Crystal	Symmetry	Theory	Transverse acoustic velocity v_T in polycrystalline form [km/s]	Debye temperature derived from elastic moduli [K]
sodium hafnium zirconium nitride Na2HfZr3N6	Cm, no. 8	MACE-MPA-0 (machine-learned potential)	3.340	468.4
GaTlCl3F3	P1, no. 1	PET-MAD-S 1.6 (machine-learned potential)	1.912	237.2
Ca2CuPt3 intermetallic	R-3m, no. 166	DFT (PBEsol)	2.257	288.5
hafnium niobium vanadium sulfide Hf2Nb5VS12	P1, no. 1	DFT (PBEsol)	2.920	354.3